First-principles data

According to DFT (r2SCAN), Ge at the fcc Cu Σ5 (310)[001] symmetric tilt GB (0.81 nm² per solute atom) (remark: not checked against measurements) has a surface binding energy of the solute relative to a substitutional site in bulk Cu, negative for binding, at the most stable site on either fracture surface of -0.99 eV.